Simulation summary

At the RPBE level, Co substituting for Cu at the Σ5 (310)[001] symmetric tilt grain boundary in θ-CuAl2 (boundary loaded with 1.1 solute atoms per nm²) (remark: not checked against measurements; may include another fault beside the boundary) shows an E_seg (best site, relative to the matching site in bulk CuAl2, negative if bound) of -0.10 eV.